CrMo2CN2 in P-6m2, (11-20) face, 5.6 Å thick film by DFT (PBEsol) => density of states within about 0.2 eV of the Fermi level 0.561 states/eV per atom
MnFeAl2 in I-4m2, (100) face, 5.4 Å thick film by DFT (r2SCAN) => density of states within about 0.2 eV of the Fermi level 0.478 states/eV per atom, spin polarisation near the Fermi level -7.50 %, largest spin moment on one atom 3.716 μB
BaMgAu2Zn in I-4m2, (100) face, 6.5 Å thick film by DFT (PBEsol) => density of states within about 0.2 eV of the Fermi level 0.458 states/eV per atom
Ag2In in Pnma, (010) face, 8.4 Å thick film by HISS (remark: doubtful) => density of states within about 0.2 eV of the Fermi level 0.260 states/eV per atom
RhPt3 in Pm-3m by hybrid DFT (HSE06) => density of states within about 0.2 eV of the Fermi level 1.240 states/eV per atom, mean Fermi velocity 4.416 10⁵ m/s
Ca3Cu2Al7 in C2/m, (100) face, 13.5 Å thick film by DFT (r2SCAN) => density of states within about 0.2 eV of the Fermi level 0.426 states/eV per atom
CsCo2S2 in I4/mmm, (101) face, 10.7 Å thick film by BLYP => density of states within about 0.2 eV of the Fermi level 1.112 states/eV per atom, spin polarisation near the Fermi level -15.82 %, largest spin moment on one atom 1.711 μB
Ni2CuSb in Fm-3m, (110) surface, 8.3 Å film by DFT (PBEsol) => density of states within about 0.2 eV of the Fermi level 0.709 states/eV per atom
MgLaPd2Al in P4/nmm, (100) face, 12.8 Å thick film by DFT (r2SCAN) => density of states within about 0.2 eV of the Fermi level 0.625 states/eV per atom
Ru2Rh in P-3m1 by hybrid DFT (HSE06) => density of states within about 0.2 eV of the Fermi level 0.771 states/eV per atom
Nb2W6Mo3 in C2/m, (110) face, 13.2 Å thick film by vdW-DF3-opt1 => density of states within about 0.2 eV of the Fermi level 0.669 states/eV per atom
MoSi2 in Pnma, (001) face, 8.4 Å thick film by BLYP => density of states within about 0.2 eV of the Fermi level 0.269 states/eV per atom